Q: What does r2SCAN+rVV10 with HSE06 band edges give for F on the Se site in 3R-tungsten(IV) selenide (space group R3m) (3a site at (0, 0, 0.25))?
A: The transition level ε(+/0) measured from the VBM is 0.84 eV, the transition level ε(+/0) measured down from the CBM is 0.70 eV, the transition level ε(0/-) measured from the VBM is 1.26 eV and the transition level ε(0/-) measured down from the CBM is 0.29 eV.

Task: estimate the HSE06 hybrid DFT result for Y on Ti's site in anatase TiO2 (space group I41/amd).
Answer: transition level ε(0/-) measured from the VBM 0.94 eV and transition level ε(0/-) measured down from the CBM 2.70 eV

Q: What does HSE06 hybrid DFT give for a S vacancy defect in Ag2CdZn3Ga2S8 (space group P1) (1a site at (0.39, 0.01, 0.01)) (remark: further charges may be stable)?
A: The transition level ε(2+/0) measured from the VBM is 1.21 eV and the transition level ε(2+/0) measured down from the CBM is 1.46 eV.

Q: What does DD-RSH-CAM give for Cl on O's site in BaSn2O2(OH)2 (space group P21/m) (site 2e at 0.53 0.25 0.36)?
A: The transition level ε(+/-) measured from the VBM is 2.55 eV and the transition level ε(+/-) measured down from the CBM is 0.78 eV.